Relaxed structures from a DFT study of the reaction C7H18NO3Si* + H* → C7H19NO3Si at a full inhibitor layer of (3-aminopropyl)triethoxysilane (bound by APTES + H* → SiC7H18NO2* + C2H6O; 1.7 per nm²) on amorphous HfO2 with 6.7 OH per nm²

They can include metastable forms and reference structures, such as a clean host or a free molecule. Learned potentials proposed many of the starting structures, and made any amorphous part.

A slab (C14H48Hf28N2O67Si2), relaxed in r2SCAN+rVV10 with the first 49 atoms held:
161
Lattice="11.0452 0 0 -0.3012 10.8186 0 0 0 32.5" pbc="T T F"
H 3.936 6.808 6
O 4.147 7.473 6.655
H 0.503 1.544 7.021
H 2.618 3.776 7.005
O 1.034 0.885 7.479
O 1.971 3.436 7.627
H 6.892 8.544 7.691
O 1.544 9.102 7.869
O 9.528 8.735 8.066
Hf 3.057 7.979 8.209
H 4.377 10.627 8.22
O 2.018 6.307 8.3
O 4.565 9.685 8.312
O 6.901 8.257 8.61
Hf -0.088 9.996 8.559
O 10.165 4.413 8.75
Hf 2.333 1.742 8.914
O 4.261 1.958 8.916
Hf 1.026 4.792 8.981
H 6.879 6.044 8.958
O 9.872 0.572 9.287
O 6.962 5.309 9.578
O 7.571 2.533 9.751
Hf 8.725 8.243 9.782
O 1.72 0.124 9.932
Hf 5.617 9.168 10.042
O 1.548 3.061 10.13
Hf 8.717 4.309 10.109
O 3.958 7.954 10.117
Hf 5.618 2.347 10.356
O 9.403 6.454 10.389
O 10.53 9.066 10.431
O 5.564 0.263 10.567
Hf 8.797 1.012 10.78
O 7.66 9.826 10.836
O 0.983 5.385 10.872
O 5.046 4.194 10.951
O 6.887 7.56 10.973
O 9.74 2.813 11.216
Hf 6.206 5.764 11.69
O 1.466 8.172 11.661
Hf 0.733 10.249 11.7
Hf -0.152 6.857 11.828
Hf 0.517 3.438 11.92
O 7.726 4.499 11.956
O 4.279 2.079 12.061
O 6.846 1.814 12.203
Hf 3.387 7.977 12.179
O 5.192 9.052 12.168
O 9.968 0.159 12.245
O 0.987 1.482 12.334
O 4.179 6.111 12.343
O 2.791 10.162 12.536
Hf 5.178 0.296 12.638
O 10.288 5.033 12.586
Hf 4.04 3.988 12.801
O 9.394 8.089 12.786
Hf 7.363 8.731 12.773
O 2.084 3.9 13.15
O 6.727 6.903 13.49
Hf 7.478 3.122 13.609
O 5.79 4.263 13.643
O 6.669 10.474 13.568
O 0.452 9.887 13.712
O 0.381 6.862 13.906
Hf 10.777 1.056 13.96
O 8.854 1.716 14.241
O -0.077 3.152 14.22
O 3.023 8.11 14.237
O 4.372 0.164 14.506
Hf 10.228 5.148 14.563
Hf 10.147 8.572 14.722
Hf 2.228 10.069 14.739
O 8.283 4.696 14.81
O 7.959 8.764 14.853
O 1.57 1.217 15.044
H 5.832 4.827 15.014
O 3.207 5.187 15.019
Hf 1.863 3.308 15.131
O 6.571 1.912 15.169
O 3.893 2.853 15.186
Hf 7.966 0.167 15.27
O 9.672 10.492 15.337
Hf 7.416 6.704 15.389
Hf 1.944 6.793 15.352
O 9.455 6.823 15.626
O 0.747 5.05 15.818
O 5.91 5.262 15.943
O 0.989 8.598 15.852
Hf 4.908 1.308 16.041
O 6.076 10.588 16.635
Hf 4.155 4.665 16.815
H 5.975 9.634 16.822
O 3.018 10.648 16.758
H 0.252 0.921 16.947
H 8.686 4.264 16.924
O 6.683 7.715 16.95
O 3.039 6.523 17.101
O 2.333 3.556 17.227
N 8.706 1.227 17.329
H 9.092 2.176 17.274
H 10.092 4.862 17.476
O 4.882 2.692 17.623
H 1.632 4.114 17.588
N 9.315 4.256 17.727
H 7.826 1.35 17.823
H 3.166 7.206 17.782
H 6.306 7.379 17.775
H 9.172 10.18 17.932
C 0.044 0.781 18.007
H 0.299 9.539 18.085
C 9.616 0.417 18.187
Si 2.478 10.372 18.264
H 4.382 2.513 18.43
H 0.254 1.733 18.506
C 0.636 10.478 18.545
H 6.953 3.484 18.577
O 4.682 5.186 18.686
H 8.092 5.757 18.657
O 2.907 8.824 18.694
C 8.603 4.808 18.887
H 9.337 0.528 19.241
O 3.585 0.56 19.306
H 5.629 0.865 19.325
C 7.593 3.8 19.408
H 7.129 9.476 19.405
H 1.951 6.397 19.466
H 0.655 7.606 19.528
H 8.424 8.288 19.503
H 4.827 10.018 19.622
H 0.476 10.358 19.625
H 8.142 2.911 19.744
H 9.339 5.031 19.667
C 4.88 0.245 19.834
O 6.047 7.099 19.775
Si 5.419 5.598 20.035
C 1.576 7.267 20.008
C 2.614 8.37 20.028
C 7.676 8.824 20.09
C 6.713 4.346 20.537
H 3.545 8.003 20.465
H 2.265 9.21 20.64
C 6.734 7.857 20.766
H 8.187 9.442 20.831
H 6.168 3.512 20.996
H 2.718 4.611 21.021
H 1.343 6.958 21.029
C 4.91 0.511 21.322
H 7.336 4.753 21.344
O 4.388 5.792 21.306
H 7.29 7.189 21.437
H 5.996 8.39 21.378
H 4.632 1.546 21.53
H 5.914 0.338 21.716
H 4.061 3.814 21.846
C 3.517 4.764 21.757
H 3.912 10.677 21.85
H 2.403 6.097 23.027
C 2.941 5.151 23.1
H 2.25 4.384 23.455
H 3.738 5.27 23.836

A slab (C14H48Hf28N2O67Si2), relaxed in r2SCAN+rVV10 with the first 49 atoms held:
161
Lattice="11.0452 0 0 -0.3012 10.8186 0 0 0 32.5" pbc="T T F"
H 3.936 6.808 6
O 4.147 7.473 6.655
H 0.503 1.544 7.021
H 2.618 3.776 7.005
O 1.034 0.885 7.479
O 1.971 3.436 7.627
H 6.892 8.544 7.691
O 1.544 9.102 7.869
O 9.528 8.735 8.066
Hf 3.057 7.979 8.209
H 4.377 10.627 8.22
O 2.018 6.307 8.3
O 4.565 9.685 8.312
O 6.901 8.257 8.61
Hf -0.088 9.996 8.559
O 10.165 4.413 8.75
Hf 2.333 1.742 8.914
O 4.261 1.958 8.916
Hf 1.026 4.792 8.981
H 6.879 6.044 8.958
O 9.872 0.572 9.287
O 6.962 5.309 9.578
O 7.571 2.533 9.751
Hf 8.725 8.243 9.782
O 1.72 0.124 9.932
Hf 5.617 9.168 10.042
O 1.548 3.061 10.13
Hf 8.717 4.309 10.109
O 3.958 7.954 10.117
Hf 5.618 2.347 10.356
O 9.403 6.454 10.389
O 10.53 9.066 10.431
O 5.564 0.263 10.567
Hf 8.797 1.012 10.78
O 7.66 9.826 10.836
O 0.983 5.385 10.872
O 5.046 4.194 10.951
O 6.887 7.56 10.973
O 9.74 2.813 11.216
Hf 6.206 5.764 11.69
O 1.466 8.172 11.661
Hf 0.733 10.249 11.7
Hf -0.152 6.857 11.828
Hf 0.517 3.438 11.92
O 7.726 4.499 11.956
O 4.279 2.079 12.061
O 6.846 1.814 12.203
Hf 3.387 7.977 12.179
O 5.192 9.052 12.168
O 9.998 0.164 12.228
O 1.01 1.498 12.34
O 4.185 6.122 12.35
O 2.793 10.174 12.547
Hf 5.183 0.295 12.634
O 10.282 5.039 12.588
Hf 4.041 3.964 12.807
O 9.393 8.117 12.775
Hf 7.355 8.698 12.79
O 2.073 3.978 13.152
O 6.788 6.866 13.517
Hf 7.492 3.149 13.596
O 5.799 4.295 13.611
O 6.672 10.466 13.552
O 0.46 9.909 13.714
Hf 10.779 1.065 13.949
O 0.382 6.882 13.896
O 8.851 1.711 14.194
O -0.075 3.153 14.215
O 3.005 8.127 14.245
O 4.398 0.149 14.519
Hf 10.208 5.158 14.567
Hf 10.134 8.605 14.699
Hf 2.235 10.093 14.741
O 8.299 4.659 14.859
H 5.786 4.851 14.949
O 7.963 8.78 14.887
O 1.566 1.236 15.049
O 3.875 2.856 15.002
O 6.568 1.959 15.133
Hf 1.863 3.328 15.104
O 3.2 5.254 15.077
Hf 7.946 0.176 15.237
Hf 1.892 6.831 15.344
O 9.667 10.521 15.348
Hf 7.397 6.7 15.489
O 9.474 6.861 15.571
O 0.725 5.047 15.817
O 5.861 5.262 15.895
O 0.979 8.641 15.861
Hf 4.896 1.394 15.984
O 6.071 10.683 16.631
O 6.237 7.897 16.674
H 5.907 9.715 16.735
H 9.188 2.269 16.768
Hf 4.132 4.811 16.843
O 3.012 10.779 16.778
H 0.244 1.164 16.888
N 8.714 1.443 17.127
O 2.351 3.608 17.212
O 2.859 6.559 17.186
H 5.658 7.421 17.283
H 1.63 4.197 17.476
H 7.873 1.787 17.576
O 4.81 2.825 17.585
H 9.377 4.477 17.719
H 8.946 6.81 17.692
N 8.164 6.169 17.809
H 3.062 7.264 17.815
C 0.016 1.023 17.944
H 0.212 9.764 17.94
H 9.117 10.47 17.946
C 9.572 0.722 18.102
H 7.003 3.734 18.054
H 4.166 2.524 18.247
Si 2.404 10.578 18.266
C 8.716 4.957 18.45
H 0.275 1.953 18.463
O 4.872 5.64 18.534
H 7.545 6.629 18.477
C 0.553 10.67 18.461
H 7.504 9.081 18.677
O 2.858 9.066 18.787
C 7.664 3.952 18.898
H 9.248 0.942 19.125
H 8.213 3.033 19.131
O 3.411 0.883 19.27
H 9.341 5.233 19.311
H 5.458 1.133 19.404
H 5.232 8.493 19.407
H 1.147 8.163 19.528
H 0.34 10.508 19.527
C 7.208 9.298 19.704
H 6.905 10.345 19.747
H 2.679 7.34 19.845
C 2.194 8.319 19.815
H 3.253 3.704 19.941
C 4.644 0.652 19.962
H 2.216 5.132 19.95
Si 5.611 5.702 19.955
H 4.55 10.401 19.983
C 6.82 4.303 20.137
O 6.552 7.044 20.092
C 6.074 8.384 20.103
H 6.248 3.406 20.407
H 8.065 9.153 20.366
C 2.672 4.368 20.584
H 1.878 3.767 21.035
H 7.473 4.509 20.994
H 5.709 8.618 21.111
O 4.546 5.85 21.193
C 2.288 8.953 21.187
H 1.847 9.952 21.202
C 4.572 1.206 21.366
H 4.369 2.276 21.351
H 3.328 9.025 21.508
C 3.523 4.994 21.671
H 3.783 0.717 21.938
H 5.523 1.045 21.879
H 1.754 8.334 21.911
H 3.975 4.212 22.295
H 2.895 5.602 22.33

A slab (C7H29Hf28NO64Si), relaxed in r2SCAN+rVV10 with the first 49 atoms held:
130
Lattice="11.0452 0 0 -0.3012 10.8186 0 0 0 32.5" pbc="T T F"
H 3.936 6.808 6
O 4.147 7.473 6.655
H 0.503 1.544 7.021
H 2.618 3.776 7.005
O 1.034 0.885 7.479
O 1.971 3.436 7.627
H 6.892 8.544 7.691
O 1.544 9.102 7.869
O 9.528 8.735 8.066
Hf 3.057 7.979 8.209
H 4.377 10.627 8.22
O 2.018 6.307 8.3
O 4.565 9.685 8.312
O 6.901 8.257 8.61
Hf -0.088 9.996 8.559
O 10.165 4.413 8.75
Hf 2.333 1.742 8.914
O 4.261 1.958 8.916
Hf 1.026 4.792 8.981
H 6.879 6.044 8.958
O 9.872 0.572 9.287
O 6.962 5.309 9.578
O 7.571 2.533 9.751
Hf 8.725 8.243 9.782
O 1.72 0.124 9.932
Hf 5.617 9.168 10.042
O 1.548 3.061 10.13
Hf 8.717 4.309 10.109
O 3.958 7.954 10.117
Hf 5.618 2.347 10.356
O 9.403 6.454 10.389
O 10.53 9.066 10.431
O 5.564 0.263 10.567
Hf 8.797 1.012 10.78
O 7.66 9.826 10.836
O 0.983 5.385 10.872
O 5.046 4.194 10.951
O 6.887 7.56 10.973
O 9.74 2.813 11.216
Hf 6.206 5.764 11.69
O 1.466 8.172 11.661
Hf 0.733 10.249 11.7
Hf -0.152 6.857 11.828
Hf 0.517 3.438 11.92
O 7.726 4.499 11.956
O 4.279 2.079 12.061
O 6.846 1.814 12.203
Hf 3.387 7.977 12.179
O 5.192 9.052 12.168
O 9.995 0.186 12.247
O 4.192 6.136 12.345
O 1.031 1.49 12.37
O 10.285 5.034 12.597
O 2.802 10.196 12.581
Hf 5.146 0.305 12.665
Hf 4.045 3.961 12.836
O 9.405 8.111 12.774
Hf 7.369 8.683 12.767
O 2.065 4.03 13.134
O 6.801 6.88 13.503
O 6.648 10.462 13.53
Hf 7.542 3.205 13.558
O 5.829 4.324 13.594
O 0.423 9.9 13.687
O 0.398 6.889 13.907
Hf 10.812 1.07 14
O 8.885 1.728 14.214
O -0.029 3.143 14.227
O 3.019 8.082 14.215
Hf 10.226 5.173 14.579
Hf 2.211 10.03 14.644
O 4.359 0.057 14.749
Hf 10.147 8.61 14.718
O 3.874 2.771 14.753
O 8.308 4.695 14.841
O 7.982 8.813 14.843
O 6.642 2.009 15.034
H 5.761 4.968 14.964
Hf 7.94 0.165 15.136
O 1.616 1.159 15.133
Hf 1.906 3.318 15.1
O 3.232 5.199 15.123
Hf 1.939 6.774 15.369
O 9.652 10.545 15.402
Hf 7.4 6.753 15.503
O 9.489 6.884 15.571
O 0.749 5.054 15.807
O 1.052 8.666 15.829
Hf 5.032 1.611 15.946
O 5.839 5.395 15.887
O 6.509 0.019 16.648
O 6.273 8.023 16.654
H 6.057 9.872 16.796
Hf 4.199 4.757 16.964
O 2.362 3.574 17.177
O 2.849 6.549 17.234
H 5.645 7.578 17.236
O 4.899 2.933 17.365
H 9.57 4.742 17.381
H 7.221 3.761 17.453
H 1.634 4.151 17.45
N 8.134 6.218 17.737
H 8.812 6.975 17.801
H 2.837 7.025 18.065
C 8.831 4.979 18.151
H 8.47 2.897 18.326
C 7.872 3.816 18.328
H 7.445 6.452 18.453
O 4.872 5.559 18.658
H 9.384 5.154 19.083
H 7.2 8.924 19.075
H 3.64 3.042 19.615
C 7.036 3.851 19.619
H 6.445 2.928 19.651
Si 5.808 5.216 19.933
H 5.106 7.91 19.945
C 6.979 8.957 20.144
O 6.663 6.581 20.286
H 2.485 4.097 20.449
H 6.532 9.927 20.366
H 7.703 3.813 20.49
C 6.034 7.84 20.527
C 3.202 3.285 20.586
H 7.914 8.871 20.701
H 2.66 2.404 20.938
O 4.919 4.895 21.266
C 4.26 3.679 21.597
H 5.767 7.899 21.587
H 5.002 2.878 21.702
H 3.81 3.835 22.58

A molecule (C7H19NO3Si), relaxed in r2SCAN+rVV10:
31
C7H19NO3Si
O 1.518 1.821 -1.284
H 2.01 1.423 -2.003
N -3.421 -0.999 -1.446
C -3.054 0.209 -2.188
C -1.56 0.477 -2.047
C -1.147 0.83 -0.615
Si 0.678 0.779 -0.336
O 1.298 -0.694 -0.717
C 0.745 -1.928 -0.263
C 1.219 -2.274 1.133
O 0.915 1.185 1.227
C 2.213 1.315 1.804
C 2.076 1.419 3.305
H -3.068 -1.818 -1.928
H -4.427 -1.102 -1.405
H -3.316 0.16 -3.255
H -3.611 1.046 -1.758
H -1.019 -0.415 -2.391
H -1.273 1.283 -2.728
H -1.632 0.136 0.079
H -1.52 1.826 -0.351
H -0.351 -1.883 -0.293
H 1.062 -2.694 -0.976
H 0.887 -1.523 1.851
H 2.308 -2.325 1.163
H 0.82 -3.243 1.439
H 2.828 0.447 1.535
H 2.7 2.206 1.395
H 1.607 0.522 3.71
H 1.46 2.278 3.571
H 3.057 1.537 3.77
